Computed values

Formula; System; Functional; Remark; Result
GaN(0001) with NH2 (θ = 0.75) and NH3 (θ = 0.25) coadsorbed on separate surface Ga atoms; etch step *Ga + *NH2 + HF(g) + HF(g) → *Ga-F + HF(g) + NH3(g) (HF turning NH2 into NH3, with a second HF as the proton's relay), 1.05 nm² cell; transition-state theory on rev-vdW-DF2//r2SCAN+rVV10; "not checked against measurements; a barrierless path may exist; a higher saddle may lie on the way; the polar slab has an unscreened field; the saddle covers only a later part of the step"; "log10 k_forward (s⁻¹) from the initial state, 25 °C -13.1; log10 k_forward (s⁻¹) from the initial state, 250 °C -2.2; log10 k_forward (s⁻¹) from the initial state, 600 °C 3.6"
Si0.5Ge0.5(100)-(2×1), with one H on each dimer atom; "etch step (*Si)2Si(OH)2 + H2O(g) + H2O(g) → (*Si)Si(OH)3 + *SiH + H2O(g) (H2O breaking the Si-Si back bond, with a second H2O as the proton's relay; once the site has reacted with 1 H2O), at the Si that starts bonded to O at 1.64, O at 1.65, Si at 2.36 and Si at 2.36 Å, whose 2.36 Å bond breaks, 1.22 nm² cell"; transition-state theory on HSE06-D3(BJ)//r2SCAN+rVV10; "r2SCAN+rVV10 missed its lab check on barriers; one random arrangement of the alloy"; "log10 k (k in s⁻¹, reaction from the adsorbed state, 25 °C) -13.8; log10 k (k in s⁻¹, reaction from the adsorbed state, 250 °C) -3.2; log10 k (k in s⁻¹, reaction from the adsorbed state, 600 °C) 2.4"
otherwise H-terminated diamond (110) surface; reaction Cl* + H* → HCl(g) (recombinative desorption) at two bonded surface atoms (C-Cl and C-H), 1.07 nm² cell; transition-state theory on r2SCAN+rVV10; "this method missed its lab check on barriers; a higher saddle may lie on the way; the products lie above the transition state; the saddle may be that of another motion"; "log k (base 10, s⁻¹), 700 °C 5.3; log k (base 10, s⁻¹), 900 °C 7.3; log k (base 10, s⁻¹), 1100 °C 8.7"
(0001)-oriented α-Al2O3 with a hydroxylated surface, 15.3 bridge-bonded OH per nm²; "reaction O-H* + O-SiH(NMe2)2* → (O)2SiH(NMe2)* + HNMe2 (later ligand exchange; following O-H* + SiH(NMe2)3 → O-SiH(NMe2)2* + HNMe2; the grafted Si is bonded to one O of the surface), 1.37 nm² cell"; transition-state theory on r2SCAN+rVV10; "this method missed its lab check on barriers; a higher saddle may lie on the way; a lower path may exist"; "log k (base 10, s⁻¹), 100 °C 1.7; log k (base 10, s⁻¹), 200 °C 4.0; log k (base 10, s⁻¹), 300 °C 5.4; log k (base 10, s⁻¹), 400 °C 6.4"
wurtzite ZnO(10-10), hydroxylated with 3.0 nm⁻² terminal OH, 3.0 nm⁻² bridging OH and 3.0 nm⁻² H2O; reaction O-H* + SiH(NMe2)3 → O-SiH(NMe2)2* + HNMe2 (first ligand exchange), 1.34 nm² cell; transition-state theory on HSE06-D3(BJ)//r2SCAN+rVV10; "r2SCAN+rVV10 missed its lab check on barriers; a higher saddle may lie on the way; a lower path may exist"; "log10 of the surface reaction rate constant in s⁻¹, starting from the adsorbed state, at 100 °C 6.0; log10 of the surface reaction rate constant in s⁻¹, starting from the adsorbed state, at 200 °C 7.4; log10 of the surface reaction rate constant in s⁻¹, starting from the adsorbed state, at 300 °C 8.3; log10 of the surface reaction rate constant in s⁻¹, starting from the adsorbed state, at 400 °C 9.0"
hydroxylated rutile SnO2(110) with 4.7 terminal and 4.7 bridging OH groups per nm²; reaction O-H* + InCp → O-In* + CpH (first ligand exchange), 1.29 nm² cell; transition-state theory on r2SCAN+rVV10; "this method missed its lab check on barriers; a higher saddle may lie on the way; sensitive to the slab's thickness; the path was followed in a higher electronic state"; "log10 of the surface reaction rate constant in s⁻¹, starting from the adsorbed state, at 100 °C 3.5; log10 of the surface reaction rate constant in s⁻¹, starting from the adsorbed state, at 200 °C 5.8; log10 of the surface reaction rate constant in s⁻¹, starting from the adsorbed state, at 300 °C 7.3; log10 of the surface reaction rate constant in s⁻¹, starting from the adsorbed state, at 400 °C 8.3"
amorphous SiO2 surface with an OH density of 4.1 nm⁻²; "reaction O-H* + O-Cu(dmap)* → (O)2Cu* + Hdmap (later ligand exchange; following O-H* + Cu(dmap)2 → O-Cu(dmap)* + Hdmap; the grafted Cu is bonded to one O of the surface; dmap = 1-dimethylamino-2-propoxo), 1.45 nm² cell"; transition-state theory on r2SCAN+rVV10; "this method missed its lab check on barriers; may be largely strain; one patch of a glass that a learned potential made; the products lie above the transition state"; "decadic logarithm of the kinetic constant in 1/s from the starting configuration of the reaction path at 100 °C 11.5; decadic logarithm of the kinetic constant in 1/s from the starting configuration of the reaction path at 200 °C 11.8; decadic logarithm of the kinetic constant in 1/s from the starting configuration of the reaction path at 300 °C 12.0; decadic logarithm of the kinetic constant in 1/s from the starting configuration of the reaction path at 400 °C 12.1"
Ge(001)-(2×1), bare except at the reaction site; "reaction NH2* → NH* + H* (decomposition of an adsorbed fragment; the group's H moves to a surface Ge atom that is two bonds from its site, and its N atom bonds to a surface Ge atom that is bonded to its site) at neighbouring atoms of two dimers in one row (Ge-NH2 and Ge-H), 2.56 nm² cell"; transition-state theory on RPBE//r2SCAN+rVV10; "r2SCAN+rVV10 missed its lab check on barriers; a spin crossing wasn't calculated; a state with two lone dangling bonds may have a lower, spin-polarized form; may be too high, as neighbouring dimers tilt alike at a saddle"; "log k (base 10, s⁻¹), 300 °C -4.6; log k (base 10, s⁻¹), 400 °C -2.1; log k (base 10, s⁻¹), 500 °C -0.2"